DFT results

Pd1 Pr2 Zn16 (R3m, no. 160), (10-11)-oriented surface; r²SCAN; specific surface energy: 1.21 J/m^2
Ag2 K1 Te2 (P2<sub>1</sub>/m, no. 11), (001)-oriented surface; r²SCAN+rVV10; specific surface energy: 0.47 J/m^2